hydroxylated monoclinic HfO2(-111), with 2.3 terminal OH and 2.3 bridging OH per nm², Hf atom (in C7H11HfN; bonded to N and 5 C, and to 4 O of the surface) of the adsorbed product of the step O-H* + O-Hf(C5H5)(NMe2)2* → (O)2Hf(C5H5)(NMe2)* + HNMe2 (earlier: HfCp(NMe2)3 binds at O-H and loses NMe2 as HNMe2), coverage 0.76 per nm² / HSE06 ΔSCF on r²SCAN+rVV10 geometries (remark: its lab check passed, but had no case like this; its calibration, in a metal, may not carry over; the product may have lower forms; less sure for a transition metal in a compound) / EB(Hf 4f7/2) (adsorbate-free surface E_vac = 0, calibrated to one experimental line) 20.77 eV